First-principles data

α-Ga2O3 (R-3c) with Ti on 6.25% of the Ga sites (2.6×10²¹ cm⁻³), periodic array of neutral dopants, at the undoped r2SCAN lattice, site symmetry 1, no spin-orbit coupling
functional: LAK on r2SCAN geometries
remark: not checked against measurements; another form is close in energy, and other methods may prefer it
percentage contribution of titanium to the conduction band minimum (CBM): 0.8 %
E$_c$(minority spin) − E$_c$(majority spin): 0.015 eV